{"compound": "CdCu₂P₈", "space_group": "P2₁/c", "method": "r2SCAN+rVV10", "K_0 [GPa]": 82}